| formula | symmetry | case | method | magnetization M [μB per atom] |
|---|---|---|---|---|
| Fe₃Ga | Immm, #71 | +2% strain along the [010] axis, no transverse cell relaxation | r2SCAN | 1.93 |
| paramontroseite VO₂ | Pnma, #62 | biaxially strained by +1% in the (001) plane | HISS | 0.33 |